{"compound": "AgCuSe2", "space_group": "C2/m, monoclinic", "method": "r2SCAN", "mean Bader charge (Ag) [e]": 0.37, "mean Bader charge (Cu) [e]": 0.52, "mean Bader charge (Se) [e]": -0.44}
{"compound": "Sc2FeGa3", "space_group": "P63/mmc, hexagonal", "method": "r2SCAN", "mean Bader charge (Sc) [e]": 1.43, "mean Bader charge (Fe) [e]": -0.49, "mean Bader charge (Ga) [e]": -0.79}
{"compound": "Pd4Au3Sn2", "space_group": "C2/m, monoclinic", "method": "r2SCAN", "mean Bader charge (Pd) [e]": -0.20, "mean Bader charge (Au) [e]": -0.30, "mean Bader charge (Sn) [e]": 0.86}
{"compound": "CsTlThTe3", "space_group": "P21/m", "method": "r²SCAN+rVV10", "mean Bader charge (Cs) [e]": 0.79, "mean Bader charge (Tl) [e]": 0.22, "mean Bader charge (Th) [e]": 2.03, "mean Bader charge (Te) [e]": -1.01}
{"compound": "Ca5In4Ge", "space_group": "P4/mmm, tetragonal", "method": "r2SCAN", "mean Bader charge (Ca) [e]": 1.31, "mean Bader charge (In) [e]": -1.25, "mean Bader charge (Ge) [e]": -1.55}
{"compound": "Ca2NiRhGa", "space_group": "Imm2, orthorhombic", "method": "r2SCAN", "mean Bader charge (Ca) [e]": 1.30, "mean Bader charge (Ni) [e]": -0.89, "mean Bader charge (Rh) [e]": -1.44, "mean Bader charge (Ga) [e]": -0.28}
{"compound": "Sc(NO3)3", "space_group": "P21/c, monoclinic", "method": "r²SCAN+rVV10", "mean Bader charge (Sc) [e]": 2.16, "mean Bader charge (N) [e]": 0.91, "mean Bader charge (O) [e]": -0.54}
{"compound": "indium monosulfide", "space_group": "R3m, rhombohedral", "method": "r²SCAN+rVV10", "mean Bader charge (In) [e]": 0.89, "mean Bader charge (S) [e]": -0.89}
{"compound": "NbRh4Pt4", "space_group": "I4/mmm, tetragonal", "method": "r2SCAN", "mean Bader charge (Nb) [e]": 1.69, "mean Bader charge (Rh) [e]": 0.00, "mean Bader charge (Pt) [e]": -0.43}
{"compound": "Rb3PbZn2F9", "space_group": "P-3m1", "method": "r2SCAN", "mean Bader charge (Rb) [e]": 0.90, "mean Bader charge (Pb) [e]": 1.58, "mean Bader charge (Zn) [e]": 1.51, "mean Bader charge (F) [e]": -0.81}
{"compound": "LiTl2PS4", "space_group": "Fddd", "method": "r²SCAN+rVV10", "mean Bader charge (Li) [e]": 0.87, "mean Bader charge (Tl) [e]": 0.66, "mean Bader charge (P) [e]": 1.55, "mean Bader charge (S) [e]": -0.93}
{"compound": "Ba2Eu3Si7", "space_group": "P-62m, hexagonal", "method": "r2SCAN", "mean Bader charge (Ba) [e]": 1.17, "mean Bader charge (Eu) [e]": 1.23, "mean Bader charge (Si) [e]": -0.86}
{"compound": "Pd2Au5Zn5", "space_group": "C2/m, monoclinic", "method": "r2SCAN", "mean Bader charge (Pd) [e]": -0.39, "mean Bader charge (Au) [e]": -0.44, "mean Bader charge (Zn) [e]": 0.59}
{"compound": "Ni3Ir2Ga3", "space_group": "Cmmm, orthorhombic", "method": "r2SCAN", "mean Bader charge (Ni) [e]": -0.01, "mean Bader charge (Ir) [e]": -0.96, "mean Bader charge (Ga) [e]": 0.65}
{"compound": "CaPtGe2Si", "space_group": "I4mm, tetragonal", "method": "r2SCAN", "mean Bader charge (Ca) [e]": 1.45, "mean Bader charge (Pt) [e]": -1.53, "mean Bader charge (Ge) [e]": -0.02, "mean Bader charge (Si) [e]": 0.12}
{"compound": "Ni7Ge8", "space_group": "P2/m", "method": "r2SCAN", "mean Bader charge (Ni) [e]": -0.19, "mean Bader charge (Ge) [e]": 0.17}
{"compound": "CsCeZnS3", "space_group": "Cmcm, orthorhombic", "method": "r²SCAN+rVV10", "mean Bader charge (Cs) [e]": 0.82, "mean Bader charge (Ce) [e]": 1.88, "mean Bader charge (Zn) [e]": 0.85, "mean Bader charge (S) [e]": -1.18}
{"compound": "C12H9Br3N2Zn", "space_group": "P-1, triclinic", "method": "r²SCAN+rVV10", "mean Bader charge (N) [e]": -1.35, "mean Bader charge (H) [e]": 0.10, "mean Bader charge (Zn) [e]": 1.10, "mean Bader charge (C) [e]": 0.16, "mean Bader charge (Br) [e]": -0.43}
{"compound": "Y3IrCu2Al3", "space_group": "P-62m, hexagonal", "method": "r2SCAN", "mean Bader charge (Y) [e]": 1.60, "mean Bader charge (Ir) [e]": -4.17, "mean Bader charge (Cu) [e]": -1.67, "mean Bader charge (Al) [e]": 0.91}
{"compound": "C7H15NO10Zn", "space_group": "P-1", "method": "r²SCAN+rVV10", "mean Bader charge (N) [e]": -1.34, "mean Bader charge (H) [e]": 0.53, "mean Bader charge (Zn) [e]": 1.42, "mean Bader charge (C) [e]": 0.66, "mean Bader charge (O) [e]": -1.27}
{"compound": "AuTe2Cl", "space_group": "Cmcm", "method": "r²SCAN+rVV10", "mean Bader charge (Au) [e]": -0.16, "mean Bader charge (Te) [e]": 0.40, "mean Bader charge (Cl) [e]": -0.65}
{"compound": "Hf4BiSbP2", "space_group": "P-6m2", "method": "r2SCAN", "mean Bader charge (Hf) [e]": 1.61, "mean Bader charge (Bi) [e]": -1.18, "mean Bader charge (Sb) [e]": -1.29, "mean Bader charge (P) [e]": -1.98}
{"compound": "BaAu2Bi4", "space_group": "P42/mnm, tetragonal", "method": "r²SCAN+rVV10", "mean Bader charge (Ba) [e]": 1.31, "mean Bader charge (Au) [e]": -0.83, "mean Bader charge (Bi) [e]": 0.09}
{"compound": "LaMgMnGe2", "space_group": "I-4m2, tetragonal", "method": "r2SCAN", "mean Bader charge (La) [e]": 1.45, "mean Bader charge (Mg) [e]": 1.55, "mean Bader charge (Mn) [e]": 0.27, "mean Bader charge (Ge) [e]": -1.64}